| compound | space group | system | theory | formation energy [eV per atom] | observed |
|---|---|---|---|---|---|
| monoclinic MoTi₂C₂N | P2₁/m | - | DFT-r2SCAN | -1.00 | - |
| orthorhombic AlCaAsO₄ | Ccc2 | - | DFT-r2SCAN | -2.63 | - |
| tetragonal zirconium silicon selenide | P4/nmm | - | rev-vdW-DF2 | -1.14 | - |
| cubic CoMn₃Hf₂ | P4₃32 | - | DFT-r2SCAN | -0.22 | - |
| trigonal AuPtTe₄ | P3̄m1 | - | r2SCAN+rVV10 | -0.23 | - |
| rhombohedral Be₄Au₃ | R3̄ | - | revTPSS | -0.10 | - |
| hexagonal VScN₂ | P6₃/mmc | - | DFT-r2SCAN | -1.70 | - |
| cubic WZr₆N₈ | Fm3̄m | - | DFT-r2SCAN | -1.65 | - |
| ZnBeS2 | I-42d | - | r2SCAN+rVV10 | -1.09 | - |
| rhombohedral Ag₃PSe₄ | R3 | NSP calculation | r2SCAN+rVV10 | -0.08 | - |
| rhombohedral GaInTi₄ZrC₃ | R3m | - | DFT-r2SCAN | -0.85 | - |
| rhombohedral Nb₄C₃N | R3̄m | - | DFT-r2SCAN | -0.77 | - |
| orthorhombic AuCuZr₂Hf₂ | Cmmm | - | DFT-r2SCAN | -0.28 | - |
| tetragonal Nb₅Ba₂O₉ | P4/mmm | - | r2SCAN+rVV10 | -2.88 | - |
| cubic potassium auride | Fm3̄m | - | r2SCAN+rVV10 | -0.14 | - |
| cubic Pd₆Ca₂H | Fm3̄m | - | DFT-r2SCAN | -0.53 | - |
| rhombohedral ZnCdCuLuTe₄ | R3m | - | r2SCAN+rVV10 | -0.71 | - |
| hexagonal Mo₃Ca₂O₈ | P6₃mc | - | DFT-HSE06 | -2.33 | - |
| rhombohedral potassium metaantimonate | R3̄ | - | r2SCAN+rVV10 | -1.83 | - |
| rhombohedral AlInAu | R3̄m | - | DFT-r2SCAN | -0.36 | - |
| orthorhombic nickel dioxide | Pbcn | - | DFT-r2SCAN | -0.78 | - |
| monoclinic Sr₂Cs₂SbAsO₆ | P2₁ | - | DFT-r2SCAN | -2.12 | - |
| TlNi3ScHf3Te8 | Cm | - | DFT-r2SCAN | -0.84 | - |
| rutile-type beryllium fluoride | P4₂/mnm | - | DFT-r2SCAN | -3.24 | BeF2 (β, cristobalite): formation enthalpy -244.7 kcal/mol (298 K) |